Crystal, System, Method, Remark, Binding energy against the free atom (positive if bound) [eV]
Re_1 on clean NiAl(110), unreacted with the surface, RPBE, the same calculation in r2SCAN+rVV10 missed its lab check, 3.35
Pt adatom on single-layer 1T-PtSe2, unreacted with the surface, r²SCAN+rVV10, this method missed its lab check; rests on an intact structure that is metastable against reacting with the surface, 3.13
"single Nb adatom on Ru(0001), with a quarter layer of O in hcp hollows (2×2)", including any reaction with the surface, RPBE, "the same calculation in r2SCAN+rVV10 missed its lab check; it reacts with the surface, and a lower structure may well be missing", 7.27
single Ir adatom on bare C54-TiSi2(001), including any reaction with the surface, r²SCAN+rVV10, "this method missed its lab check; may include a change of the surface itself; it reacts with the surface, and a lower structure may well be missing; the thin slab distorts; the surface is metastable, as it has a lower form", 9.65
"isolated Sn adatom on O-covered Mo(110) (0.5 ML O in threefold hollows, 2×1 structure)", unreacted with the surface, PBEsol, the same calculation in r2SCAN+rVV10 missed its lab check; the program warned about an electronic state, 3.69
isolated Mg atom adsorbed on the bare (10-10) facet of wurtzite ZnO, unreacted with the surface, HSE06+D3(BJ)//r²SCAN+rVV10, the same calculation in r2SCAN+rVV10 missed its lab check; rests on an intact structure that is metastable against reacting with the surface, 1.77
"single Ti adatom on bare CoSi2(111), ending in a Si-Co-Si trilayer", unreacted with the surface, r²SCAN+rVV10, this method missed its lab check, 6.48